derived from HSE06 and from an estimate of the branch point (r²SCAN) predicts that Sn$_3$Zn$_8$PbO$_{16}$ [P2] has a shifted height of the branch point above the conduction-band bottom of 0.52 eV.
derived from HSE06 and from an estimate of the branch point (r²SCAN) predicts that In$_3$CdGeN$_5$ [P2$_1$] has a shifted height of the branch point above the conduction-band bottom of 0.65 eV.
derived from HSE06 and from an estimate of the branch point (r²SCAN) predicts that PbHg4Zn4Sn3O16 [P2] has a shifted height of the branch point above the conduction-band bottom of 1.260 eV.
derived from HSE06 and from an estimate of the branch point (r²SCAN) gives SnIn$_2$ZnP$_4$ [I-42m] a shifted height of the branch point above the conduction-band bottom of -0.87 eV.
derived from HSE06 and from an estimate of the branch point (r²SCAN) predicts that InMg$_2$BiO$_6$ [R3] has a shifted height of the branch point above the conduction-band bottom of 1.060 eV.
derived from HSE06 and from an estimate of the branch point (r²SCAN) predicts that Cd$_3$GeO$_5$ [P2$_1$] has a shifted height of the branch point above the conduction-band bottom of 0.71 eV.
derived from HSE06 and from an estimate of the branch point (r²SCAN+rVV10) predicts that TeO3 [P-31c] has a shifted height of the branch point above the conduction-band bottom of 1.070 eV.
derived from HSE06 and from an estimate of the branch point (r²SCAN+rVV10) predicts that Ga$_{16}$CdHg$_7$O$_{32}$ [P-43m] has a shifted height of the branch point above the conduction-band bottom of 0.78 eV.